Calculated properties

With r²SCAN+rVV10, we obtain for the band of the rock of CH2 bonded to C and N (mixed with the rock of CH3 bonded to C; the higher in wavenumber of 2 such; one mode per cell) at the reacting site after the step O-SiMe3* + SiH2(NEt2)2 → O-SiH2(NEt2)* + SiMe3(NEt2) (earlier: SiMe3(NMe2) binds at O-H and loses NMe2 as HNMe2) on hydroxylated α-cristobalite SiO2(101) (single silanols, 4.9 OH/nm²) (cell area 1.6 nm²) (remark: the product may have lower forms) a relative contribution of the named vibration to the band of 42 %.